At the DFT-PBEsol level, Zr_Hf in monoclinic HfO2 in P21/c (neutral charge state) shows a nearest-neighbor Zr–O distance of 2.04 angstrom, a Zr–O stretching force constant for the nearest O atom of 7.0 eV/Å², a distance between Zr and its 2nd closest neighboring O atom of 2.05 angstrom, a bond-stretching force constant between zirconium and its 2nd closest oxygen atom of 6.4 eV/Å², a Zr–O distance (3rd nearest O atom) of 2.14 angstrom and a Zr–O stretching force constant for the 3rd nearest O atom of 4.2 eV/Å².
According to DFT-HSE06, Zr_Ga in α-Ga2O3 in R-3c (q = +1) has a shortest Zr–O distance around Zr (×3) of 2.00 angstrom, a Zr–O bond-stretching force constant (3 nearest O neighbours) of 12.0 eV/Å², a zirconium–oxygen separation for the 4th to 6th closest neighbouring oxygen atoms of 2.15 angstrom and a bond-stretching force constant k between Zr and its 4th through 6th closest O atoms of 4.4 eV/Å².
According to DFT-PBEsol, monoclinic ZrO2 has a Zr–O distance (7th nearest O atom) of 2.25 angstrom and a Zr–O stretching force constant for the 7th nearest O atom of 0.0 eV/Å².